DFT results

O_i near the a-ZrO2/a-Al2O3 interface, in a-Al2O3 0.2 Å from interface 2, nearest neighbours 1 Al + 1 O + 2 Zr when q = 0, 2 Al + 1 Zr when q = -2; HISS (remark: one site in one model; the defect moves or rebonds away from this site; not converged with the cell's size; its depth differs with its charge; the same calculation in HSE06 missed its lab check); transition level above valence band of amorphous ZrO2 (0/-2) 2.51 eV